Sc3MoN4 (No. 13) by r2SCAN+SOC => DOS within ~0.4 eV of EF 0.184 states/eV per atom
WCuAl (11-20) (No. 151), 8.8 Å thick film by r2SCAN+SOC => computed band-gap energy 0.00 eV